Computed values

compound & symmetry & case & method & E$_{surf}$ [J m-2] \\
\hline
FeTe2 & Pa-3 & (211) surface & r2SCAN+rVV10 & 0.62 \\
Ni2Cr2Ti2O9 & P-3c1 & (0001) surface & r2SCAN+U & 1.47 \\
tetragonal Ag$_{2}$GaAlSe$_{4}$(121) surface & #82 & - & r2SCAN+rVV10 & 0.62 \\
orthorhombic ordered In$_{0.2}$Al$_{0.8}$N(310) surface & #36 & - & r2SCAN+rVV10 & 2.37 \\